Simulation summary

amorphous InGaZnO₄ with a low mass density of 5.53 g cm⁻³, O atom (bonded to 3 In and 1 Ga at 2.00 to 2.26 Å), defect-free, quenched sample 3; HSE06 on r2SCAN geometries (remark: such values missed their lab check; a learned potential made the glass); C_Q (e²qQ/h) of ¹⁷O -2.70 MHz